First-principles data

| Compound | Case | Theory | Remark | Result |
|---|---|---|---|---|
| (111) face of silicon with all top-layer atoms singly terminated by OH | etch step (*Si)3Si(OH) + HBr(g) → (*Si)3SiBr + H2O(g) (HBr replacing OH), 1.15 nm² surface cell | r2SCAN+rVV10 | this method missed its lab check on barriers; a higher saddle may lie on the way; the saddle covers only a later part of the step | activation barrier (from the start of the path) 0.58 eV; transition-state energy (relative to the separated reactants) -0.08 eV |
| amorphous SiO2 with 1.4 free OH per nm² | etch step (*O)3SiF + HF(g) + HF(g) → (*O)2SiF2 + *OH + HF(g) (HF breaking the Si-O back bond, with a second HF as the proton's relay), at the Si that starts bonded to F at 1.58, O at 1.63, O at 1.63 and O at 1.65 Å, whose 1.65 Å bond breaks, 1.45 nm² cell | HSE06-D3(BJ)//r2SCAN+rVV10 with a ωB97M-V cluster correction | r2SCAN+rVV10 missed its lab check on barriers; a lower adsorbed state, with the proton already passed, may exist; a lower path may exist; one patch of a glass that a learned potential made; one site of one small amorphous model; other bonds change too; the surface is metastable, as it has a lower form | activation barrier (from the adsorbed state) 1.23 eV; overall barrier (largest rise from any state to a later one, desorption included) 1.23 eV |
| β-Si3N4(0001) surface with 6.0 NH2 groups and 6.0 NH groups per nm² | etch step (*N)2(*NH)SiF + H2O(g) → (*N)2SiF(OH)···*NH2 (H2O adding across the Si-N back bond (to *NH); biaxially strained by -2%), 1.44 nm² surface cell | rev-vdW-DF2//r2SCAN+rVV10 | r2SCAN+rVV10 missed its lab check on barriers | activation barrier (from the adsorbed state) 1.73 eV; transition-state energy (relative to the separated reactants) 1.30 eV; reverse barrier 0.67 eV |
| bare bixbyite-type In2O3(111) | ligand transfer O* + SOCl2 → O-SOCl* + Cl*, which hands Cl to a top In atom (originally bonded to 5 O), 1.78 nm² surface cell | RPBE//r2SCAN+rVV10 | not checked against measurements; the barrier may be largely the molecule's release from another site; the ligand ends on another atom | activation barrier (from the adsorbed state) 0.82 eV; transition-state energy (relative to the separated reactants) 0.75 eV; reverse barrier 1.90 eV |
| Si0.5Ge0.5(100)-(2×1), with one H on each dimer atom | reaction Si-H* + PH3 → Si-PH2* + H2, 1.22 nm² cell | rev-vdW-DF2//r2SCAN+rVV10 | r2SCAN+rVV10 missed its lab check on barriers; one random arrangement of the alloy | activation barrier (from the adsorbed state) 2.00 eV; transition-state energy (relative to the separated reactants) 1.78 eV |